Computed values

We ran Stillinger-Weber (force field) on Cd4Te3Se (P-43m) (-3% biaxial strain in the (111) plane) and found that its total energy per atom referenced to zero strain is 16.62 meV atom⁻¹ and its average in-plane normal stress (+ tensile, − compressive) is -2.810 GPa.

We ran PET-OMAD-S (machine-learned potential) on LaRh₂As₂ (P4/nmm) (-0.75% (001) biaxial strain) and found that its total energy per atom referenced to zero strain is 1.220 meV atom⁻¹ and its average in-plane normal stress (+ tensile, − compressive) is -1.377 GPa.

When SrCaZr₂O₆ (Imm2) is calculated with SevenNet-l3i5+D3(BJ) (machine-learned potential) (remark: without LO-TO splitting), the maximum zone-center phonon frequency (no LO-TO splitting) is 783 cm^-1.

When Ti2S3Se (P3m1) is calculated with LDA, the incompressibility is 50 GPa.